CsCl-type europium sulphide
functional: r2SCAN
calculated full band gap of the gapped spin channel: 2.22 eV

Na2Li2SrBi2 [R-3m]
functional: r²SCAN+rVV10 shifted to the HSE06 gap
calculated absorption onset relative to the band gap: 0.21 eV
direct absorption onset at α = 10 μm⁻¹: 2.12 eV
direct absorption coefficient at 589 nm: 9.4 per μm
maximum theoretical PV efficiency for a 0.5-micrometer-thick absorber (direct absorption only): 24.6 %

double perovskite Ba$_2$LuRuO$_6$
functional: r2SCAN
Weiss temperature θ$_W$: -270 K

barium yttrium gallium sulfide Ba$_2$YGaS$_5$ [P-1]
functional: r²SCAN+rVV10
number of electrons in occupied 3p states per S atom: 5.0
sulfur 3p band centre (filled states only, valence band top at zero): -1.60 eV